Simulation summary

Crystal; System; Theory; Remark; Result
clean C54-TiSi₂(001) slab; "surface Si atom (bonded to 2 Si and 4 Ti, and to P of the adsorbate; 0.1 Å below the adsorbate-free surface's top heavy atom; one of 2 alike) beside reacted PCl3 (split into P (on Si and Ti) and 3 × Cl (on Ti)), surface coverage 0.64 nm⁻²"; PBEsol ΔSCF on r2SCAN+rVV10 geometries; "its lab check passed, but had no case like this; the thin slab distorts; the surface is metastable, as it has a lower form; other products may be lower"; "Si 2p3/2 core-level binding energy relative to EF (calibrated against one experimental peak) 99.51 eV; binding energy offset of the silicon 2p3/2 photoemission peak from the substrate's own peak 0.35 eV"
β-Si3N4(0001) with 6.0 NH2 and 6.0 NH per nm²; "Si atom (in Cl2H3N2Si; bonded to N and 2 Cl, and to N of the surface) of the adsorbed product of the step N-SiCl3* + N2H4 → N-SiCl2(NHNH2)* + HCl (earlier: SiCl4 binds at N-H and loses Cl as HCl), coverage 0.67 per nm²"; PBEsol ΔSCF on r2SCAN+rVV10 geometries; "its lab check passed, but had no case like this; the product may have lower forms"; "Si 2p3/2 core ionization energy (relative to the vacuum level of the surface with no adsorbate, calibrated using one experimental peak) 106.52 eV; binding energy offset of the silicon 2p3/2 photoemission peak from the substrate's own peak 1.97 eV"
α-cristobalite SiO₂ (101) with silanol number αOH = 4.9 nm⁻² (single silanols); "Si atom (in C4H12NO3Si; bonded to 2 H and N, and to O of the surface) of the adsorbed product of the step O-SiH2(NEt2)* + O3 → O-SiH2(NEtCHMe-OOOH)* (earlier: SiH2(NEt2)2 binds at O-H and loses NEt2 as HNEt2), surface coverage 0.61 nm⁻²"; PBEsol ΔSCF on r2SCAN+rVV10 geometries; "its lab check passed, but had no case like this; the product may have lower forms"; "Si 2p3/2 core ionization energy (relative to the vacuum level of the surface with no adsorbate, calibrated using one experimental peak) 107.14 eV; binding energy offset of the silicon 2p3/2 photoemission peak from the substrate's own peak -1.27 eV"
Si(100)-(2×1), with one F on each dimer atom; "surface Si atom (bonded to 3 Si, and to C of the adsorbate; 1.4 Å below the adsorbate-free surface's top heavy atom) beside reacted AlEt3 (split into C4H10AlF (with F from the slab, on F) and C2H5 (on Si)), coverage 0.85 per nm²"; r2SCAN ΔSCF on r2SCAN+rVV10 geometries; "its lab check passed, but had no case like this; other products may be lower"; "Si 2p3/2 core ionization energy (relative to the vacuum level of the surface with no adsorbate, calibrated using one experimental peak) 105.61 eV; binding energy offset of the silicon 2p3/2 photoemission peak from the substrate's own peak 0.06 eV; Si 2p3/2 initial-state shift vs. the substrate line -0.19 eV; Si 2p3/2 XPS shift due to final-state effects, measured from the substrate's own peak 0.25 eV"
clean monoclinic HfO₂(001) slab; Si atom (bonded to N and 3 C) of intact adsorbed SiMe3(NMe2), surface coverage 0.95 nm⁻²; r2SCAN ΔSCF on r2SCAN+rVV10 geometries; "its lab check passed, but had no case like this; the surface is metastable, as it has a lower form; a bond of the surface opens"; Si 2p3/2 core ionization energy (relative to the vacuum level of the surface with no adsorbate, calibrated using one experimental peak) 106.53 eV
bare Si0.5Ge0.5(100), with buckled dimers (p(2×2)); "surface Si atom (bonded to 3 Ge, and to Cl of the adsorbate; 0.5 Å below the adsorbate-free surface's top heavy atom) beside reacted BCl3 (split into BCl2 (on Ge) and Cl (on Si)), coverage 0.82 per nm²"; HSE06 ΔSCF on r2SCAN+rVV10 geometries; "its lab check passed, but had no case like this; one random arrangement of the alloy; other products may be lower"; "Si 2p3/2 core ionization energy (relative to the vacuum level of the surface with no adsorbate, calibrated using one experimental peak) 105.04 eV; binding energy offset of the silicon 2p3/2 photoemission peak from the substrate's own peak 0.82 eV"